Calculated properties

compound; space group; theory; volume per atom [Å³/atom]
WSTe; F-43m; r²SCAN; 22.7
LaNa3As2; P-3m1; PBEsol; 23.6